## RuO₂ (space group P4₂/mnm, No. 136), P_Ru center, doped with 12.5% phosphorus
HSE06 results
average DOS within approximately ±0.4 eV of the Fermi level: 0.252 states/eV per atom

## Sc₂GaAl₅N₈ (space group Cm, No. 8)
HSE06 results
a-axis length: 11.20 Å
unit cell dimension b: 6.422 Å
cell length c: 5.085 Å

## Ti6MoCo5 (space group C2/m), Al substituting for Co (site 2 of 3), 1 in 15
HSE06 results
remark: doubtful: the cells may be in different spin or electronic states, so their differences needn't come from the stated change
average DOS within approximately ±0.4 eV of the Fermi level: 0.377 states/eV per atom
total spin magnetic moment of the cell: 8.489 Bohr magnetons

## Ba₄PtAg₂ (space group P-1, No. 2), neutral Ag_Pt center, 35-atom simulation cell
r2SCAN results
average outward breathing displacement of the defect's nearest neighbours: 0.161 Å
displacement d_max of the most displaced host atom: 0.175 Å

## Hf₂NbAg (space group P4/mmm, No. 123)
PBEsol results
average DOS within approximately ±0.4 eV of the Fermi level: 0.992 states/eV per atom

## CaCu₁₁Si (space group P-1, No. 2), neutral Vac_Cu center (next to 8 Cu and 2 Si), 26-atom simulation cell, with respect to the elemental phases
PET-OMat-S (machine-learned potential) results
ΔE_f: 0.90 eV

## Ca₂Cu₃InGa₄ (space group P-4m2, No. 115), Ge_In center, 1/4 substitution
HSE06 results
energy of substitution: -0.13 eV

## BaNbRhO₆ (space group P312, No. 149)
PBEsol results
elastic modulus C44: 31.02 GPa
largest local magnetic moment (spin contribution): 0.937 Bohr magnetons
Voigt-Reuss-Hill Poisson ratio ν_VRH: 0.346
speed of sound (longitudinal, polycrystalline): 5.090 km/s
aggregate shear-wave velocity V_S: 2.471 km/s
Debye temperature (elastic): 334.4 K